- Co2MnGe (space group Fm-3m): r2SCAN0 lattice constant a 5.913 Å [experiment: a = 5.743 Å (L2_1 Heusler, bulk)]
- fcc strontium: r2SCAN+rVV10 cohesive energy 1.94 eV per atom [experiment: cohesive energy = 1.7 eV per atom (298 K)]
- LaAu$_2$Ge$_2$ (space group I4/mmm): SCAN formation energy -0.8 eV/atom
- RbCuZrSe$_3$ (space group Cmcm): rVV10 formation energy -1.1 eV/atom